Simulation summary

Compound, Symmetry, System, Method, Remark, Result
Sr2MgBi2, Cmc21, -, r2SCAN meta-GGA, -, volume per atom 36 Å3/atom
Zr2Sn2PtS10, P3m1, "v(S) (q = 0) defect (site 7 of 10), periodic cell with 45 atoms", r²SCAN+D3(BJ), -, mean outward displacement of first-shell atoms from the defect site 0.048 angstrom; greatest distance moved by any host atom 0.643 angstrom
RbCrCl3, C2/c, "(110) surface, 12.0 Å film", EV93, not the ground state, net magnetization 0.8 Bohr magnetons per atom
Ta2WS5Se, Cm, -, r²SCAN+D3(BJ), -, volume per atom 19 Å3/atom
Al, -, "(10-11) film, about 11 Å thick, with In for the outermost Al", DFT (PBEsol), -, density of states within about 0.2 eV of the Fermi energy 0.499 states/eV per atom
Ca5Mg(11-20) surface, P-6m2, 7.6 Å slab, HSE06 hybrid DFT, -, work function Φ 2.7 eV
Ba6Sn3AlIn2, Cm, -, DFT (PBEsol), -, density of states within about 0.4 eV of the Fermi energy 0.680 states/eV per atom; mixing energy relative to Ba2SnAl and Ba2SnIn in the R3m structure 0.716 meV atom⁻¹
dimagnesium silicide (Mg2Si), Pnma, -, DFT-LDA, -, density of states within about 0.4 eV of the Fermi energy 0.232 states/eV per atom
w-indium mononitride, -, "Cr(In) defect, 1/24 substitution", DFT (PBEsol), "doubtful: the moment doesn't fit the electron count, so bands are partly filled on this k-mesh", net spin magnetisation per cell 2 μ_B; highest spin moment of any atom 1.608 μ_B
CaPdBN(100) surface, P4/nmm, 5.6 Å slab, PET-MAD-S 1.6 (machine-learned potential), -, surface energy γ 1.4 J/m2
Ta6NiGe2, P-62m, -, OFR2, doubtful: it includes the strain energy of another functional's geometry, formation enthalpy -0.3 eV atom⁻¹
MgCo4Ge6(001) surface, I-42m, 8.6 Å slab, vdW-DF3-opt2, -, calculated band gap 0.0 eV